DFT results

amorphous Al2O3 with 7.2×10¹⁴ OH/cm², reaction O-H* + Mo(PhEt)2 → O-Mo(PhEt)(PhEt·H)* (Mo(PhEt)2 = bis(ethylbenzene)molybdenum) at a full inhibitor layer of ethanol (bound by EtOH + OH* → C2H5O* + H2O; 5.4 per nm²), less one molecule per cell,, 1.11 nm² surface unit cell by HSE06-D3(BJ)//r2SCAN+rVV10 (remark: not checked against measurements; a spectator ligand has slipped on or left its metal; an unconfirmed saddle; crowded by its periodic images; one patch of a glass that a learned potential made; the slab has a lower form) -> reaction barrier from the adsorbed state 2.85 eV
GaAs (001) (beta2(2x4) reconstruction, otherwise clean), reaction H2(g) + Cl* → H* + HCl(g) (exchange with a surface group; the molecule's H atom bonds to the surface group's Cl atom, and the rest of the molecule stays on the surface) at a surface Ga atom at the trench's edge, H on an adjacent As, 2.55 nm² surface cell by HSE06-D3(BJ)//r2SCAN+rVV10 (remark: not checked against measurements) -> energy barrier measured from the adsorbed state 1.52 eV, saddle-point energy relative to the separated reactants 1.38 eV, reverse barrier from the adsorbed products 0.86 eV, maximum uphill energy along the full pathway through desorption, from any state to any later one 1.52 eV
bare Ge(100) in the p(2×2) buckled-dimer reconstruction, reaction AsH3 → AsH2* + H*, 1.28 nm² surface unit cell by r2SCAN+rVV10 (remark: this method missed its lab check on barriers; a lower path may exist) -> reaction barrier from the adsorbed state 0.41 eV, E_TS − E(separated reactants) -0.41 eV
Ru(0001) at zero adsorbate coverage, etch step NF3(g) → F (on 2 Ru) + 2 F (each on 3 Ru) + N (on 1 Ru) (NF3 breaking its N-F bond), surface unit cell of 1.01 nm² by RPBE//r2SCAN+rVV10 (remark: not checked against measurements) -> energy barrier from the adsorbed state -0.01 eV, transition-state energy vs. reactants at infinite separation 0.24 eV, activation barrier in the reverse direction 5.90 eV, overall energy barrier (largest energy rise from any state to any later state) 0.25 eV
Cl-covered Si(001)-(2×1) with rebonded SB step edges, apart from the reacting sites, reaction Br* + H* → HBr(g) (recombinative desorption) at two neighbouring rebonded atoms at a step's foot (Si-Br and Si-H), surface cell area 4.73 nm² by r2SCAN+rVV10 (remark: this method missed its lab check on barriers; the saddle may be that of another motion) -> ΔE‡ 2.93 eV, reverse barrier from the adsorbed products 0.06 eV, maximum uphill energy along the full pathway through desorption, from any state to any later one 3.21 eV
amorphous SiO2 with 4.1 OH per nm², reaction O-H* + SiMe3Cl → O-SiMe2Cl* + CH4 (first ligand exchange), 1.45 nm² cell by RPBE//r2SCAN+rVV10 (remark: r2SCAN+rVV10 missed its lab check on barriers; one patch of a glass that a learned potential made) -> energy barrier measured from the adsorbed state 2.05 eV, saddle-point energy relative to the separated reactants 2.17 eV, reverse barrier from the adsorbed products 3.18 eV, maximum uphill energy along the full pathway through desorption, from any state to any later one 2.17 eV
clean GaN(10-10), reaction NH2N(CH3)2(g) → NH2* + N(CH3)2* (dissociative adsorption; NH2 goes to the N atom and N(CH3)2 to the Ga atom) at two top atoms that surface each other across a trough (bare Ga and bare N), 1.32 nm² cell by RPBE//r2SCAN+rVV10 (remark: r2SCAN+rVV10 missed its lab check on barriers) -> energy barrier measured from the adsorbed state 2.27 eV, saddle-point energy relative to the separated reactants 1.22 eV, ΔE‡_rev 1.55 eV
Mo(110) bearing 3.6 terrace F per nm², etch step *MoF2 + *F → MoF3(g) (the Mo is an adatom, and takes F from the terrace), surface unit cell of 1.12 nm² by r2SCAN+rVV10 (remark: not checked against measurements) -> kinetic barrier 0.83 eV
bare wurtzite ZnO(10-10), etch step CH3Cl(g) → CH3 (on 1 O) + Cl (on 2 Zn) (CH3Cl breaking its C-Cl bond), 1.34 nm² cell by RPBE//r2SCAN+rVV10 (remark: not checked against measurements) -> activation energy E_a with respect to the adsorbed reactant state 1.28 eV, relative TS energy (separated reactants = 0) 1.17 eV, backward activation energy E_a,b 1.93 eV
a-Si:H with 10 at.% H (H12Si108 model), reaction Si-H + H2 → Si-H + H2 of one molecule with one Si-H bond, bond with the minimum transition-state energy among those sampled by PBE0-D3(BJ) on r2SCAN+rVV10 geometries (remark: barely checked against measurements; a learned potential made the glass; probably about 0.2 eV too low, to judge by coupled cluster on molecules; a higher saddle may lie on the way) -> E_TS − E(lowest state of the molecule beside the bond) 2.03 eV
otherwise pristine Si(001)-2×1 surface except for one P atom located just underneath the site, reaction PH2* → PH* + H* (decomposition of an adsorbed fragment; the group's H moves to a surface Si atom that is two bonds from its site, and its P atom bonds to a surface Si atom that is two bonds from its site) at the two atoms of one dimer (Si-PH2 and Si-H), surface cell area 2.36 nm² by RPBE//r2SCAN+rVV10 (remark: r2SCAN+rVV10 missed its lab check on barriers; a bare dimer is flat rather than buckled in some state) -> ΔE‡ 0.82 eV, ΔE‡_rev 0.93 eV
H-covered Si0.5Ge0.5(100) surface (2×1, 1 H on each dimer atom), etch step (*Si)2Ge(OH)2 + H2O(g) + H2O(g) → (*Si)Ge(OH)3 + *SiH + H2O(g) (H2O breaking the Ge-Si back bond, with a second H2O as the proton's relay; once the site has reacted with 1 H2O), reacting Ge: initial d(Ge-O) = 1.79, 1.81 Å, d(Ge-Si) = 2.40, 2.41 Å, 2.40 Å bond broken, 1.22 nm² supercell by HSE06-D3(BJ)//r2SCAN+rVV10 with a ωB97M-V cluster correction (remark: r2SCAN+rVV10 missed its lab check on barriers; one random arrangement of the alloy) -> activation energy E_a with respect to the adsorbed reactant state 2.41 eV, relative TS energy (separated reactants = 0) 1.40 eV, reverse barrier from the adsorbed products 1.83 eV
amorphous Si3N4 with 4.3 NH2 and 4.3 NH per nm², reaction WF6 → WF5* + F* (opening one of the surface's Si-N bonds), 1.16 nm² cell by rev-vdW-DF2//r2SCAN+rVV10 (remark: r2SCAN+rVV10 missed its lab check on barriers; a higher saddle may lie on the way; an unconfirmed saddle; its edge-sharing tetrahedra may be unusually reactive; one patch of a glass that a learned potential made; the adsorbed molecule has a nearly broken bond; the slab has a lower form) -> reaction barrier from the adsorbed state 0.73 eV
H-terminated Si0.75Ge0.25(001)-(2×1) apart from the reaction site, pseudomorphically strained to Si (−1.0%), reaction Cl* + H* → HCl(g) (recombinative desorption) at the two atoms of one dimer (Si-Cl and Ge-H), surface cell area 2.36 nm² by ωB97M-V//r2SCAN+rVV10 with a CCSD(T) cluster correction (remark: r2SCAN+rVV10 missed its lab check on barriers; no saddle was found; one random arrangement of the alloy) -> ΔE‡ 2.66 eV
HfO2 in the amorphous state, reaction Hf-O + CH3OH → Hf-OCH3 + H-O of one molecule with one Hf-O bond, single typical site: bond length 2.2 Å, Hf under attack with 8 O neighbors, departing O with 3 Hf neighbors and angles to the bond of 103° and 144° by r2SCAN on r2SCAN+rVV10 geometries (remark: barely checked against measurements; a learned potential made the glass; other bonds change too; probably about 0.2 eV too low, to judge by coupled cluster on molecules; the search is unsure in glasses with a metal; includes the molecule's move from another atom, where it may react more easily; the attacked bond doesn't fully break) -> E_TS − E(lowest state of the molecule beside the bond) 2.06 eV
Ir(111) surface, no adsorbates or surface termination groups, reaction HfCl4 → HfCl3* + Cl* (dissociative adsorption), surface cell area 1.02 nm² by r2SCAN+rVV10 (remark: this method missed its lab check on barriers; the saddle may be that of another motion) -> energy barrier measured from the adsorbed state 0.49 eV, saddle-point energy relative to the separated reactants -1.80 eV, ΔE‡_rev 0.15 eV, overall activation energy, largest rise from any state to a later one 0.49 eV